At the r2SCAN meta-GGA level, As solute atom at the [1-10]-axis Σ3 symmetric tilt CSL boundary on the (112) plane of bcc Mo (one solute per 0.73 nm² of boundary area) (remark: this method missed its lab check) shows a segregation energy at the most stable site, relative to a substitutional site in bulk Mo (negative = favorable segregation) of -0.41 eV.